crystal & system & theory & remark & result \\
\hline
the reaction CH3CH2I* → CH3CHI* + H* on Rh(111) precovered with 1.9 (MeCp) per nm² & 1.57 nm² cell & harmonic transition-state theory on optB88-vdW//rev-vdW-DF2 & the same calculation in rev-vdW-DF2 missed its lab check on clean surfaces' barriers; only an estimate, as no saddle converged; further bonds break past the saddle & log10(k$_f$/s⁻¹) at 200 °C 6.0; log10(k$_f$/s⁻¹) at 300 °C 7.1; log10(k$_f$/s⁻¹) at 400 °C 7.8 \\
dissociation of adsorbed CF$_3$CHO into adsorbed CF$_3$CO and H on N-precovered Ir(111) (3.9 N atoms per nm²) & 1.03 nm² cell & harmonic transition-state theory on optB88-vdW//rev-vdW-DF2 & the same calculation in rev-vdW-DF2 missed its lab check on clean surfaces' barriers & log10(k$_f$/s⁻¹) at 200 °C 11.3; log10(k$_f$/s⁻¹) at 300 °C 11.5; log10(k$_f$/s⁻¹) at 400 °C 11.7; log10 of the backward rate constant in site⁻¹ s⁻¹ at 300 °C and unit coverages 6.5 \\
CH$_3$CH$_2$I* → C$_2$H$_5$* + I* on Ru(0001) with 2.9 trimethylenemethane units per nm² preadsorbed & 1.02 nm² cell, tmm: trimethylenemethane & harmonic transition-state theory on RPBE//rev-vdW-DF2 & the reactant is unbound in this method, so this means little & log10(k$_f$/s⁻¹) at 200 °C -13.4; log10(k$_f$/s⁻¹) at 300 °C -9.0; log10(k$_f$/s⁻¹) at 400 °C -5.9 \\